Simulation summary

- low-density a-InGaZnO4 (ρ = 5.53 g/cm³), In atom (neighbours O at 2.09, 2.13, 2.18, 2.21, 2.26 and 2.34 Å; nearest metal Zn at 2.93 Å; 5.14 Å from the defect) at an O vacancy (charge +1; the missing O was bonded to 2 In and 1 Ga; nearest metals Ga at 1.3 Å, In at 1.9 Å, In at 2.7 Å, Ga at 3.3 Å and Zn at 3.6 Å): DFT (r2SCAN) (remark: not checked against measurements; a learned potential made the glass; this method's Ga and In couplings were 30 to 70% too small in two measured radicals; the isotropic part lacks core polarization; this form is never the stable one in HSE06) a_iso(¹¹⁵In) 63.3 MHz, smallest-magnitude principal value of the ¹¹⁵In hyperfine tensor 61.6 MHz, ¹¹⁵In hyperfine interaction along the principal axis of second-strongest coupling 62.0 MHz, ¹¹⁵In hyperfine coupling tensor principal component (largest in magnitude) 66.4 MHz